Computed values

- clean NiSi(010) (Pnma setting, b the shortest axis), C atom (bonded to O and W; one of 3 alike) of intact adsorbed W(CO)6, surface coverage 0.89 nm⁻²: PBEsol ΔSCF on r2SCAN+rVV10 geometries (remark: its lab check passed, but had no case like this; the thin slab distorts; the surface is metastable, as it has a lower form; a bond of the surface opens) EB(C 1s) (EF = 0, calibrated to one experimental line) 285.99 eV
- T-phase (P42/nmc) ZrO2 (100) film with 8 layers of metal ions and vacuum on both sides, indexed with a = 3.6 Å, b = 3.6 Å, c = 5.2 Å, coverage of 1 H2O per 37 Å² on each surface: r2SCAN+rVV10 (remark: not checked against measurements; it may have no barrier to the lower form; only metastable) bond length averaged over cation layer 1 as counted from each of the two surfaces 2.097 Å, bond length averaged over cation layer 2 as counted from each of the two surfaces 2.168 Å, bond length averaged over cation layer 3 as counted from each of the two surfaces 2.143 Å, bond length averaged over cation layer 4 as counted from each of the two surfaces 2.152 Å
- gas-phase reaction SiH3Me + HF → SiH3F + CH4: r2SCAN-D4//PBE0-D3(BJ) (remark: not checked against measurements; the barrier from the reactants' complex may be much higher) ΔH‡ (298 K), one step, relative to separated reactants 129.4 kJ mol⁻¹
- monoclinic hafnium oxide in #14, Ni dopant on a Hf site, total magnetic moment 2 μB for q = 0 and 1 μB for q = -1: DD-r2SCAN + one-dimensional multiphonon theory with HSE06 coupling (remark: the spin is unsure; a lower electronic state was found; the carrier changes its orbital on the way; the host also self-traps holes; from an extrapolated curve; near or past the s-wave limit, so it only shows fast capture; such values missed their lab check badly, and real capture can be far faster) hole capture cross section by direct multiphonon emission at 300 K for the defect in charge state -1 3.9e-13 cm²
- GaAs in F-43m, in shear on (111) along [-1-12], other stresses relaxed: RPBE true shear stress at a shear strain of 21% 7.22 GPa, true shear stress at a shear strain of 24.5% 7.89 GPa, true shear stress at a shear strain of 28% 8.13 GPa, true shear stress at a shear strain of 31.5% 7.92 GPa
- CrB-type calcium monosilicide: RPBE (remark: not checked against measurements) ballistic-limit conductance per cross-sectional area, current crossing the (001) plane 0.341 ×10¹⁵ S/m², ballistic-limit conductance per cross-sectional area, current crossing the (100) plane 0.260 ×10¹⁵ S/m², ballistic-limit conductance per cross-sectional area, current crossing the (010) plane 0.183 ×10¹⁵ S/m², ballistic-limit conductance per cross-sectional area, current crossing the (110) plane 0.261 ×10¹⁵ S/m², ballistic-limit conductance per cross-sectional area, current crossing the (101) plane 0.317 ×10¹⁵ S/m², ballistic-limit conductance per cross-sectional area, current crossing the (011) plane 0.327 ×10¹⁵ S/m²
- SiO/CoAl(110) with mixed Al/Co termination: RPBE//rev-vdW-DF2 (remark: the same calculation in rev-vdW-DF2 missed its lab check on binding energies) Gibbs adsorption energy within the harmonic approximation at 200 °C and 10 Pa -0.88 eV, Gibbs adsorption energy within the harmonic approximation at 300 °C and 10 Pa -0.63 eV, Gibbs adsorption energy within the harmonic approximation at 400 °C and 10 Pa -0.38 eV
- polar orthorhombic (Pca21) Hf0.5Zr0.5O2 with Y on 6.25% of the cation sites and compensating vacancies on 1.56% of the O sites, (111) film, +1% biaxial strain, Hf15Zr15Y2O63 SQS cell, homogeneous polarization switching with polar and spacer layers interchanged: r2SCAN+rVV10 V‡ per cation site 34.03 Å³, calculated band gap Eg (at the transition state) 4.1 eV